Computed values

| Crystal | Space group | Case | Theory | Remark | Highest optical phonon frequency at Γ [cm-1] |
|---|---|---|---|---|---|
| SnMgAs₂ | Pna2₁ | - | r²SCAN | without LO-TO splitting | 288 |
| Zn₂IrSr | R3m | (0001) biaxial strain, ε∥ = -4.5%, ε⊥ = 0 | r²SCAN | without LO-TO splitting | 285 |
| TaMoW3 | I4mm | - | SevenNet-l3i5 (machine-learned potential) | without LO-TO splitting | 185 |
| Zn3Zr2TiN6 | C2/m | - | PBEsol | without LO-TO splitting | 676 |
| MnPtNi₂ | P4/mmm | - | HSE06 | without LO-TO splitting | 251 |
| Sc₂Te₃ (scandium(III) telluride) | P2₁/m | - | PBEsol | without LO-TO splitting | 265 |
| KNO₂ (potassium nitrite) | C2 | - | GAM | without LO-TO splitting | 1386 |
| OsTa₂ | P-3m1 | - | SevenNet-l3i5 (machine-learned potential) | without LO-TO splitting | 176 |
| Al₃Ni₂La | P6/mmm | - | HSE12s | without LO-TO splitting | 415 |
| CsAgHfF6 | P312 | - | PET-MAD-S 1.6 (machine-learned potential) | without LO-TO splitting | 573 |
| Ti2Ag | I4/mmm | +1% uniaxial strain along [100] | HSE06 | without LO-TO splitting | 311 |
| Cd₅S₃Te₂ | I-4m2 | -1.5% [001] uniaxial strain | Stillinger-Weber (force field) | without LO-TO splitting | 377 |